HSE06 hybrid DFT gives Rb2NaFeBr6 (rubidium sodium iron bromide) (#71) (↑↑↓ spin order) a largest spin moment on one atom of 4.012 μB and an energy relative to the parallel start of -8.867 meV per Fe atom.

GGA-PBEsol predicts that FeKO6Br (#149) (under 5 GPa pressure) has a largest spin moment on one atom of 1.618 μB.